| crystal | space group | case | method | remark | result |
|---|---|---|---|---|---|
| P atom occupying an Ta site in amorphous Ta$_{50}$Si$_{20}$N$_{30}$ | - | averaged over the different sites | r2SCAN meta-GGA | not checked against measurements; a learned potential made the glass | energy of substitution with P and Ta chemical potentials taken from the bulk elements 1.78 eV |
| a-InGaZnO (In:Ga:Zn = 2:1:1) | - | O atom (bonded to 3 In and 1 Zn at 2.11 to 2.20 Å), pristine, quenched model 8 | HSE06 on r2SCAN geometries | such values missed their lab check; a learned potential made the glass | C_Q(¹⁷O) -0.96 MHz |
| wurtzite aluminium nitride | - | V$_{N}$-Si$_{Al}$ complex, charge +1, spin 1/2, about Cs symmetry, nucleus: Al with 3 N at 1.88 to 1.90 Å, 3.19 Å from the atom with the most spin, mean of 2 alike | PBEsol on HSE06 geometries | - | e²qQ/h of ²⁷Al 10.4 MHz; Voronoi atomic spin population ρ 0.112 electrons |
| vanadium on Mo's site beside O on Se's site in free-standing monolayer 2H-MoSe2 | - | - | HSE06 hybrid DFT | such values missed their lab check | (0/+) thermodynamic transition level above the valence band edge -0.15 eV; (0/+) thermodynamic transition level below the conduction band edge 2.12 eV; (+1/0) charge transition level relative to the vacuum level -5.87 eV; (-/0) thermodynamic transition level above the valence band edge 0.78 eV; (-/0) thermodynamic transition level below the conduction band edge 1.20 eV; (0/-1) charge transition level relative to the vacuum level -4.95 eV |
| P atom occupying an Ta site in amorphous Ta$_{40}$W$_{35}$Si$_{25}$ | - | averaged over the different sites | PBEsol on r2SCAN geometries | not checked against measurements; a learned potential made the glass; only 2 sites gave a value | energy of substitution with P and Ta chemical potentials taken from the bulk elements 0.82 eV |
| TaC (tantalum(IV) carbide) | Fm$\bar{3}$m | suspended (100)-oriented film, 0.22 nm in thickness,, 1-atom-thick layer | PBEsol on rescaled r2SCAN geometries | - | maximum atomic magnetic moment 0.58 μB; minimum atomic magnetic moment m$_{min}$ (negative when opposite to the largest moment) -0.05 μB; summed site magnetic moments Σm_i per 2-atom cell 0.53 μB |
| monoclinic HfO2 | P21/c | Ba on Hf's site next to F on O's site, charge 0, spin 1/2, on the O site with 3 Hf at a mean 2.08 Å, about C1 symmetry, nucleus: O with 3 Hf at 2.05 to 2.11 Å, 2.66 Å from the atom with the most spin | r2SCAN on HSE06 geometries | this charge is never the stable one | ¹⁷O C$_Q$ -0.54 MHz; Voronoi atomic spin population ρ 0.028 electrons |
| HfO$_2$/SiO$_2$ on s-Si$_{0.75}$Ge$_{0.25}$(001) (pseudomorphic to Si) | - | Si atom (bonded to 1 O at 1.63 Å, 1 C at 1.86 Å and 2 Ge at 2.37 Å; bonded to the added C; 0.4 Å into the Si0.75Ge0.25 from the Si0.75Ge0.25/SiO2 interface at the channel's lower face) at a Si dangling bond (backed by two Ge and one O) with added CH3 (charge 0; 1.1 Å into the amorphous SiO2 from the Si0.75Ge0.25/SiO2 interface at the channel's lower face) in a stack | r2SCAN ΔSCF on HSE06 geometries | atoms' shifts narrowly missed their lab check; one small model of the interface; the alloy is an ordered stand-in; the frozen core made Si's shifts 12% too large in test molecules | Si 2p XPS peak shift towards higher binding energy from the mean peak position inside defect-free Si$_{0.75}$Ge$_{0.25}$ 1.04 eV |
| an α-In2Se3-type monolayer of Ga2Te3 | - | in a form with both metals fourfold, on its own relaxed lattice | r2SCAN meta-GGA | not checked against measurements; the gap closes away from the polar form, so it's sensitive to the k-mesh; the polar form is unstable | energy relative to the polar phase -146.24 meV per 5-atom cell |
| ZnInGaO$_4$ (IGZO) | R3m | site disorder neglected, 300 K, relaxation-time approx. | HSE06 (partly with r2SCAN force constants) + Boltzmann transport (3- and 4-phonon and isotope scattering) | the real, disordered material conducts heat much less well | phonon mean-free-path threshold below which 50% of heat conduction occurs 150 nm |
| diamond cubic elemental silicon | - | Cl$_{i}$-Se$_{Si}$ complex, spin-polarized, total moment 0 μB at charge state +1 and 1 μB at charge state 0 | HISS | it has rearranged away from the named sites; depends on the cell's size; from an extrapolated curve; such barriers missed their lab check, and real ones can be far lower | height of the crossing point above the initial-state minimum in the configuration coordinate diagram, electron capture at q = +1 0.04 eV |
| Cu2Al3 | P-3m1 | free-standing 0.62 nm diameter [10-10] nanowire, 15 atoms per repeat, as Al9Cu6, 300 K, current along the wire | r2SCAN meta-GGA | not checked against measurements; magnetic here, unlike the bulk, perhaps spuriously; another spin state competes | ballistic conductance G$_b$ 1.99 G₀; ballistic conductance normalised to cross-sectional area 0.502 ×10¹⁵ S/m²; per-area ballistic conductance ratio (G/A)/(G/A)_bulk 0.899; electrical conductivity normalized to the bulk value for the same constant relaxation time 0.432; fraction of the ballistic conductance carried by the more conductive spin channel 50 % |
| V_O–2H complex near the interface of a-Al$_2$O$_3$ on a-SiO$_2$ | - | in the amorphous SiO$_2$, 0.5 Å away from interface 1 | r2SCAN meta-GGA | one site in one model; a metastable level in HSE06; includes a wider rearrangement of the stack; the same calculation in HSE06 missed its lab check | thermodynamic transition level ε(-1/-2) relative to the valence band maximum of amorphous Al$_2$O$_3$ 3.55 eV |
| a-InGaZnO (In:Ga:Zn = 1:3:2) | - | In atom (bonded to 6 O; 2.87 Å from the defect) at interstitial H (charge -1; as a hydroxyl; nearest metals Ga at 2.5 Å, Zn at 2.5 Å, Zn at 2.6 Å, Ga at 2.7 Å and In at 2.9 Å) | HSE06 on r2SCAN geometries | such values missed their lab check, which had only other elements; a learned potential made the glass; metals trap two of the electrons, and in HSE06 such forms are almost never as stable as charge +1; includes a lasting rearrangement of the glass | ¹¹⁵In quadrupolar coupling constant C_Q 244 MHz |
| non-crystalline In-Ga oxide of metal composition In:Ga = 1:2 | - | Ga atom (bonded to 4 O; 3.67 Å from the defect) at interstitial H (charge -1; as H on metal; nearest metals Ga at 1.5 Å, In at 2.7 Å, Ga at 2.8 Å, Ga at 3.5 Å and Ga at 3.6 Å) | r2SCAN meta-GGA | such values missed their lab check; a learned potential made the glass; usually not the lowest form at this charge; includes a lasting rearrangement of the glass | ⁷¹Ga C_Q -14.4 MHz; EFG asymmetry parameter η 0.75 |
| alpha-aluminium oxide | R$\bar{3}$c | V$_{O}$-Ga$_{Al}$ complex, spin-polarized, total moment 1 μB at charge state -1 and 0 μB at charge state -2 | HSE06 + one-dimensional multiphonon theory | depends on where the coupling is taken; such values missed their lab check badly, and real capture can be far faster | σ$_n$ (direct multiphonon, 300 K, q = -1) 1.1e-17 cm²; σ$_n$ (direct multiphonon, 150 K, q = -1) 1.6e-18 cm²; σ$_n$ (direct multiphonon, 450 K, q = -1) 3e-17 cm²; nonradiative electron capture coefficient at 300 K, direct multiphonon emission, for a center initially in charge state -1 2.2e-10 cm³/s; activation energy of the electron capture cross-section near 300 K, charge state -1 0.07 eV |